compound  space group  case  method  result
Pb4 Se1 Sn1 Te4(1 0 0) slab  Imm2, no. 44  6.9 Å film  DFT (PBE)  mean distance to the nearest neighbour 3.124 Å; distance between the film's outermost nuclei 4.613 Å; shortest distance between two atoms 2.879 Å
Nb1 S4 Sn1  P2/m, no. 10  two-dimensional crystal, 1 layer  PBE+D3(BJ)  mean distance to the nearest neighbour 2.500 Å; height between the outermost atoms 2.916 Å; lattice constant a 3.505 Å; lattice constant b 6.441 Å
B2 TiZn(1 1 0) slab  Pm-3m, no. 221  6.6 Å film  DFT (PBEsol)  mean distance to the nearest neighbour 2.663 Å; distance between the film's outermost nuclei 4.467 Å; shortest distance between two atoms 2.641 Å
C54 titanium disilicide(1 0 0) slab  -  7.2 Å film  DFT (PBE)  mean distance to the nearest neighbour 2.461 Å; distance between the film's outermost nuclei 5.928 Å; shortest distance between two atoms 2.397 Å